At the PBEsol ΔSCF on r2SCAN+rVV10 geometries level, a surface O atom (bonded to 2 Hf; 0.1 Å below the adsorbate-free surface's top heavy atom) beside intact adsorbed SiMe3(NHSiMe3) on clean monoclinic HfO2(001) slab (coverage 0.95 per nm²) (remark: its lab check passed, but had no case like this; the surface is metastable, as it has a lower form; at best metastable, as a reacted form is lower; a bond of the surface opens) shows an O 1s binding energy (referenced to the vacuum level of the adsorbate-free surface, calibrated to one measured line) of 535.08 eV and an O 1s binding energy shift relative to the substrate peak of -1.11 eV.

At the HSE06 ΔSCF on r2SCAN+rVV10 geometries level, a surface O atom (bonded to Si, and to Ni of the adsorbate; accepting an H bond from O; level with the adsorbate-free surface's top heavy atom) beside the adsorbed product of the step O-H* + Ni(iPr-amd)2 → O-Ni(iPr-amd)* + HiPr-amd (iPr-amd = N,N'-diisopropylacetamidinato) on α-cristobalite SiO2(101) slab with single (Q3) silanols at a coverage of 4.9 nm⁻² (coverage 0.61 per nm²) (remark: its lab check passed, but had no case like this; the product may have lower forms) shows an O 1s binding energy (referenced to the vacuum level of the adsorbate-free surface, calibrated to one measured line) of 536.23 eV and an O 1s binding energy shift relative to the substrate peak of -1.72 eV.

At the r2SCAN ΔSCF on r2SCAN+rVV10 geometries level, a surface O atom (bonded to 2 Al, and to Ti of the adsorbate; level with the adsorbate-free surface's top heavy atom; one of 3 alike) beside the adsorbed product of the step O-H* + (O)2TiCl2* → (O)3TiCl* + HCl (earlier: TiCl4 binds at O-H and loses Cl as HCl, then the grafted group loses Cl as HCl to another O-H) on hydroxylated (0001) surface of α-Al2O3 with a bridging OH density of 15.3 nm⁻² (coverage 0.73 per nm²) (remark: its lab check passed, but had no case like this; the product may have lower forms) shows an O 1s binding energy (referenced to the vacuum level of the adsorbate-free surface, calibrated to one measured line) of 534.46 eV, an O 1s binding energy shift relative to the substrate peak of 0.22 eV, an initial-state contribution to the O 1s core-level shift relative to the substrate peak of 0.57 eV and a final-state (screening) contribution to the O 1s binding energy shift from the substrate line of -0.35 eV.